DFT-r2SCAN run on MnNbY2Si2 (P-4m2) finished: intraband plasma frequency = 2.20 eV, rms Fermi velocity ⟨v_F²⟩^(1/2) = 2.82 ×10⁵ m/s, figure of merit ρ_0λ = 30.4 ×10⁻¹⁶ Ω m², smallest intraband plasma frequency = 2.14 eV, largest intraband plasma frequency = 2.32 eV, figure of merit ρλ along the optimal transport axis = 29.9 ×10⁻¹⁶ Ω m²